Computed values

At the SCAN level, BiMn2SbO6 [No. 146] (spins alternating (0001) planes) shows a net magnetic moment of 0.20 μB/atom.
At the RPBE level, Mo6CoIr [No. 200] shows a net magnetic moment of 0.24 μB/atom.
At the DFT (PBEsol) level, MnPdCoCu5 [No. 25] shows a net magnetic moment of 0.64 μB/atom.
According to PW91, Sr2RuSnO6 [No. 225] has a net magnetic moment of 0.20 μB/atom.
At the DFT (PBE) level, MnPtNi2 [No. 47] (+1% uniaxial strain along [001], other dimensions held) shows a net magnetic moment of 1.26 μB/atom.
According to optB88-vdW, FePd4 [No. 166] has a net magnetic moment of 0.79 μB/atom.
According to r2SCAN meta-GGA, MgCuO2 [Amm2] has a net magnetic moment of 0.00 μB/atom.
According to RPBE, a nanosheet of FeCoO4 has a net magnetic moment of 0.48 μB/atom.
According to DFT (PBE), ScFe3Mn3Sn6 [No. 183] (-0.75% biaxial strain in the (0001) plane) has a net magnetic moment of 1.05 μB/atom.
At the DFT (PBE) level, Li2MgCo [No. 111] shows a net magnetic moment of 0.00 μB/atom.
At the PBE+U level, GdIr2B2 [No. 70] shows a net magnetic moment of 1.46 μB/atom.
According to DFT (PBEsol), Mo4FeS8 [F-43m] has a net magnetic moment of 0.24 μB/atom.
According to DFT (PBEsol), FeCo2Ni3 [C2/m] (at 5 GPa) has a net magnetic moment of 1.31 μB/atom.
According to DFT (PBEsol), V2TaCrC4 [No. 12] (on the lattice of V2TaMoC4) has a net magnetic moment of 0.16 μB/atom.
At the r2SCANh level, dysprosium tantalate [No. 13] (-3% uniaxial strain along [010]) (remark: not the ground state) shows a net magnetic moment of 0.83 μB/atom.
At the DFT (PBEsol) level, Fe3Mn6GeSi2 [No. 164] (-1.5% biaxial strain in the (0001) plane) shows a net magnetic moment of 0.54 μB/atom.